DFT results

Formula; Space group; Case; Functional; Remark; Result; experiment
intermetallic Pd₄Au₃Ag; C2/m, No. 12; +1.5% biaxial strain in the (100) plane; MACE-MPA-0 (machine-learned potential); -; "energy relative to the unstrained cell 3.273 meV/atom; mean in-plane stress, positive in tension 2.024 GPa"; -
ordered Ga₀.₅Al₀.₅N; P3m1, No. 156; -; PBE0; -; computed band gap 4.66 eV; -
ordered InGa₀.₅Al₀.₅O₃; Cm, No. 8; -; PBE+D3; doubtful: it includes the strain energy of another functional's geometry; formation energy -1.88 eV per atom; -
ordered Zr₀.₅Ti₀.₅O₂; P4̄m2, No. 115; -; MACE-MPA-0 (machine-learned potential); -; volume 11.1 Å³ per atom; -
tantalum titanium nitride (Ta₂TiN₃); P6̄, No. 174; -; DFT (PBEsol); -; volume 10.9 Å³ per atom; -
intermetallic FeMn₃; Pm3̄m, No. 221; -; DFT (PBE); "doubtful; without LO-TO splitting"; highest zone-center phonon frequency 207 cm⁻¹; -
hexagonal Gd2O3; P-3m1; +2% biaxial strain in the (0001) plane, other dimensions held; DFT (PBEsol); -; net magnetic moment 2.80 μB per atom; -
tetragonal tin(II) oxide; -; +2.4% uniaxial strain along [001]; PBE+D3(BJ); doubtful: the gap is so narrow that the bands may be crossed or inverted; computed smallest direct gap 1.957 eV; unstrained SnO (P4/nmm): smallest direct gap 2.27 eV
ordered In₀.₅Ga₀.₂₅Al₀.₂₅As; Pmm2, No. 25; -; DFT (PBEsol); -; formation energy -0.27 eV per atom; -
intermetallic Au₃Cu₃Sn₂; P6̄m2, No. 187; +2% biaxial strain in the (0001) plane, other dimensions held; r2SCAN meta-GGA; -; "density of states within about 0.2 eV of the Fermi level 0.266 states/eV per atom; energy relative to the unstrained cell 7.929 meV/atom; mean in-plane stress, positive in tension 3.560 GPa"; -
zirconium titanium tantalum silicide (ZrTi₂TaSi₈); C222, No. 21; -; r2SCAN meta-GGA; -; formation energy -0.48 eV per atom; -
ordered In₀.₅Ga₀.₅P₀.₅As₀.₅; I2₁2₁2₁, No. 24; -; DFT (PBE); -; computed band gap 0.30 eV; -
titanium niobium nitride (TiNb₂N₃); C2/m, No. 12; Immm order; r2SCAN meta-GGA; -; volume 10.3 Å³ per atom; -
CdSn₄S₂Te₃; I4mm, No. 107; on the lattice of PbSn4S2Te3; rSCAN; -; density of states within about 0.2 eV of the Fermi level 0.133 states/eV per atom; -
intermetallic AgCuIn₂; Pmm2, No. 25; at 4 GPa; r2SCAN meta-GGA; -; volume 18.3 Å³ per atom; -
CuAu-I Ga₀.₅Al₀.₅As; -; -; GFN1-xTB (tight binding); -; bulk modulus 62 GPa; -
scandium(III) oxide (Sc₂O₃); R3̄c, No. 167; -2% uniaxial strain along [0001]; rigid-ion Morse (force field); -; "energy relative to the unstrained cell 3.155 meV/atom; uniaxial stress, positive in tension -4.274 GPa"; -
As2S3; C2/m; -; PET-OMat-S+D3(BJ) (machine-learned potential); -; lowest optical phonon at the zone centre (negative if imaginary) 70.29 cm⁻¹; -
Hf₂ZrCN; R3m, No. 160; -; TPSS; -; density of states within about 0.2 eV of the Fermi level 0.722 states/eV per atom; -
iron chromium silicide (FeCrSi₂); P2₁, No. 4; +3% uniaxial strain along [100]; DFT (PBEsol); -; volume 11.4 Å³ per atom; -
LaYTi2O6; P-3m1; -; MACE-MPA-0 (machine-learned potential); -; lowest optical phonon at the zone centre (negative if imaginary) 60.50 cm⁻¹; -
gallium aluminum nitride (Ga₂AlN₃); Imm2, No. 44; -; DFT (PBEsol); -; "lowest optical phonon at the zone centre (negative if imaginary) 174.3 cm⁻¹; mean electronic relative permittivity 5.388; long-wavelength refractive index (mean over directions) 2.321"; -
ThPd2Ge2; I4/mmm; -; DFT-LDA; -; volume 18.1 Å³ per atom; -
tungsten rhenium oxide (W₂ReO₉); P3̄m1, No. 164; +2.4% biaxial strain in the (0001) plane; DFT (PBEsol); -; computed band gap 0.00 eV; -